Calculated properties

| Compound | Case | Theory | Interatomic C-Zn distance in the activated complex (bond made by the reaction) [Å] | Interatomic Al-F distance in the activated complex (bond made by the reaction) [Å] | Al-C separation at the saddle point (bond broken in the reaction) [Å] | Lower bound on the imaginary-mode wavenumber of the transition state [1/cm] |
|---|---|---|---|---|---|---|
| (110) ZnF2 | ligand transfer F* + AlCl(CH3)2 → CH3* + AlFCl(CH3), which hands CH3 to a top Zn atom (originally bonded to 5 F; already with 1 CH3 in place of as many F), 1.65 nm² cell | r2SCAN+rVV10 | 2.04 | 1.85 | 2.37 | 44 |